[transition-state theory with Eckart tunneling on ωB97M-V//ωB97X-D3(BJ)] Co(CO)₂(NO) + HBr → CoHBr(CO)₂(NO) (gas phase, oxidative addition) (remark: this method missed its lab check on rates; spin-contaminated; overstated, as the saddle lies below the reactants; may be far slower at low pressure): log10 of the reaction probability per collision (100 °C, high-pressure limit) = -3.3, log10 of the reaction probability per collision (200 °C, high-pressure limit) = -3.5, log10 of the reaction probability per collision (300 °C, high-pressure limit) = -3.6, log10 of the reaction probability per collision (400 °C, high-pressure limit) = -3.6
[transition-state theory with Eckart tunneling on ωB97M-V//ωB97X-D3(BJ)] gas-phase ligand-exchange reaction BBr(CH₃)₂ + Al(CH₃)₃ → B(CH₃)₃ + Al(CH₃)₂Br (remark: not checked against measurements; overstated, as the saddle lies below the reactants): log10 of the reaction probability per collision (100 °C, high-pressure limit) = -3.7, log10 of the reaction probability per collision (200 °C, high-pressure limit) = -4.2, log10 of the reaction probability per collision (300 °C, high-pressure limit) = -4.4, log10 of the reaction probability per collision (400 °C, high-pressure limit) = -4.6
[transition-state theory with Eckart tunneling on ωB97M-V//ωB97X-D3(BJ)] gas-phase oxidative addition Cu(hfac) + CH3OH → CuH(CH3O)(hfac), hfac: hexafluoroacetylacetonate (remark: this method missed its lab check on rates; in ωB97M-V at 300 °C it's limited by the product's own Gibbs energy, so only an upper bound; a species has a lower, rearranged form; may be far slower at low pressure): log10 of the reaction probability per collision (100 °C, high-pressure limit) = -23.7, log10 of the reaction probability per collision (200 °C, high-pressure limit) = -19.9, log10 of the reaction probability per collision (300 °C, high-pressure limit) = -17.4, log10 of the reaction probability per collision (400 °C, high-pressure limit) = -15.6
[transition-state theory with Eckart tunneling on ωB97M-V//ωB97X-D3(BJ)] the gas-phase oxidative addition NbCp(CO)3 + SiH2Cl2 → Nb(SiH2Cl)CpCl(CO)3 (remark: this method missed its lab check on rates; part of the path wasn't followed, so the barrier may be higher; overstated, as the saddle lies below the reactants; may be far slower at low pressure): log10 of the reaction probability per collision (100 °C, high-pressure limit) = -4.4, log10 of the reaction probability per collision (200 °C, high-pressure limit) = -4.9, log10 of the reaction probability per collision (300 °C, high-pressure limit) = -5.1, log10 of the reaction probability per collision (400 °C, high-pressure limit) = -5.3
[transition-state theory with Eckart tunneling on ωB97M-V//ωB97X-D3(BJ)] the gas-phase protolysis IrCl(CO)3 + H2O2 → Ir(OOH)(CO)3 + HCl (remark: this method missed its lab check on rates): log10 of the reaction probability per collision (100 °C, high-pressure limit) = -13.7, log10 of the reaction probability per collision (200 °C, high-pressure limit) = -12.0, log10 of the reaction probability per collision (300 °C, high-pressure limit) = -10.9, log10 of the reaction probability per collision (400 °C, high-pressure limit) = -10.1
[transition-state theory with Eckart tunneling on ωB97M-V//ωB97X-D3(BJ)] the gas-phase protolysis HfCl2I2 + HI → HfClI3 + HCl (remark: this method missed its lab check on rates): log10 of the reaction probability per collision (100 °C, high-pressure limit) = -10.4, log10 of the reaction probability per collision (200 °C, high-pressure limit) = -9.0, log10 of the reaction probability per collision (300 °C, high-pressure limit) = -8.1, log10 of the reaction probability per collision (400 °C, high-pressure limit) = -7.4
[transition-state theory with Eckart tunneling on ωB97M-V//ωB97X-D3(BJ)] homogeneous gas reaction Ta(CH₃)₃Cl₂ + Br → Ta(CH₂)(CH₃)₂Cl₂ + HBr (abstraction by Br) (remark: not checked against measurements): log10 of the reaction probability per collision (100 °C, high-pressure limit) = -8.2, log10 of the reaction probability per collision (200 °C, high-pressure limit) = -6.8, log10 of the reaction probability per collision (300 °C, high-pressure limit) = -5.9, log10 of the reaction probability per collision (400 °C, high-pressure limit) = -5.2
[transition-state theory with Eckart tunneling on ωB97M-V//ωB97X-D3(BJ)] the gas-phase oxygen transfer CuI + N2O → CuOI + N2 (remark: this method missed its lab check on rates; spin-contaminated; a lower saddle may exist; needs a change of spin, so may be far slower; a far lower saddle may exist): log10 of the reaction probability per collision (100 °C, singlet path, high-pressure limit) = -18.8, log10 of the reaction probability per collision (200 °C, singlet path, high-pressure limit) = -15.5, log10 of the reaction probability per collision (300 °C, singlet path, high-pressure limit) = -13.2, log10 of the reaction probability per collision (400 °C, singlet path, high-pressure limit) = -11.6
[transition-state theory with Eckart tunneling on ωB97M-V//ωB97X-D3(BJ)] Ta(CH₃)₃Cl₂ + PH₃ → Ta(CH₃)₂(PH₂)Cl₂ + CH₄ (gas-phase protonolysis) (remark: this method missed its lab check on rates): log10 of the reaction probability per collision (100 °C, high-pressure limit) = -19.5, log10 of the reaction probability per collision (200 °C, high-pressure limit) = -16.4, log10 of the reaction probability per collision (300 °C, high-pressure limit) = -14.4, log10 of the reaction probability per collision (400 °C, high-pressure limit) = -12.9
[transition-state theory with Eckart tunneling on ωB97M-V//ωB97X-D3(BJ)] TiBr₃I + HI → TiBr₂I₂ + HBr (gas-phase protonolysis) (remark: this method missed its lab check on rates): log10 of the reaction probability per collision (100 °C, high-pressure limit) = -13.9, log10 of the reaction probability per collision (200 °C, high-pressure limit) = -11.7, log10 of the reaction probability per collision (300 °C, high-pressure limit) = -10.2, log10 of the reaction probability per collision (400 °C, high-pressure limit) = -9.1
[transition-state theory with Eckart tunneling on ωB97M-V//ωB97X-D3(BJ)] the gas-phase silylation SiBr4 + Si2Cl6 → SiBr3SiCl3 + SiBrCl3 (remark: not checked against measurements): log10 of the reaction probability per collision (100 °C, high-pressure limit) = -50.3, log10 of the reaction probability per collision (200 °C, high-pressure limit) = -40.9, log10 of the reaction probability per collision (300 °C, high-pressure limit) = -34.8, log10 of the reaction probability per collision (400 °C, high-pressure limit) = -30.4
[transition-state theory with Eckart tunneling on ωB97M-V//ωB97X-D3(BJ)] the gas-phase ligand exchange Cu(acac)2 + SiCl4 → Cu(acac)Cl + SiCl3OC(CH3)(CHC(CH3)(O)), acac: acetylacetonate (remark: not checked against measurements): log10 of the reaction probability per collision (100 °C, high-pressure limit) = -11.8, log10 of the reaction probability per collision (200 °C, high-pressure limit) = -10.6, log10 of the reaction probability per collision (300 °C, high-pressure limit) = -9.8, log10 of the reaction probability per collision (400 °C, high-pressure limit) = -9.3
[transition-state theory with Eckart tunneling on ωB97M-V//ωB97X-D3(BJ)] the gas-phase ligand exchange V(N(CH3)2)4 + Si2H6 → VH(N(CH3)2)3 + CH3N(CH3)SiH2SiH3 (remark: not checked against measurements): log10 of the reaction probability per collision (100 °C, high-pressure limit) = -13.2, log10 of the reaction probability per collision (200 °C, high-pressure limit) = -11.7, log10 of the reaction probability per collision (300 °C, high-pressure limit) = -10.7, log10 of the reaction probability per collision (400 °C, high-pressure limit) = -10.0
[transition-state theory with Eckart tunneling on ωB97M-V//ωB97X-D3(BJ)] insertion GeH₄(g) + SiF₂(g) → GeH₃SiHF₂(g) (remark: this method missed its lab check on rates; may be far slower at low pressure): log10 of the reaction probability per collision (100 °C, high-pressure limit) = -23.3, log10 of the reaction probability per collision (200 °C, high-pressure limit) = -19.1, log10 of the reaction probability per collision (300 °C, high-pressure limit) = -16.3, log10 of the reaction probability per collision (400 °C, high-pressure limit) = -14.4
[transition-state theory with Eckart tunneling on ωB97M-V//ωB97X-D3(BJ)] gas-phase ligand exchange Cu(P(CH3)3)(acac) + SiH2Cl2 → Cu(P(CH3)3)Cl + SiH2ClOC(CH3)(CHC(CH3)(O)), acac: acetylacetonate (remark: not checked against measurements; overstated, as the saddle lies below the reactants): log10 of the reaction probability per collision (100 °C, high-pressure limit) = -7.9, log10 of the reaction probability per collision (200 °C, high-pressure limit) = -7.8, log10 of the reaction probability per collision (300 °C, high-pressure limit) = -7.6, log10 of the reaction probability per collision (400 °C, high-pressure limit) = -7.6
[transition-state theory with Eckart tunneling on ωB97M-V//ωB97X-D3(BJ) (ωB97X-V for some structures)] the gas-phase oxidative addition Ru(PhEt) + HF → RuH(PhEt)F, PhEt: ethylbenzene (remark: this method missed its lab check on rates; needs a change of spin, so may be far slower; may be far slower at low pressure; a path in another spin may be far faster): log10 of the reaction probability per collision (100 °C, triplet path, high-pressure limit) = -7.6, log10 of the reaction probability per collision (200 °C, triplet path, high-pressure limit) = -6.7, log10 of the reaction probability per collision (300 °C, triplet path, high-pressure limit) = -6.1, log10 of the reaction probability per collision (400 °C, triplet path, high-pressure limit) = -5.7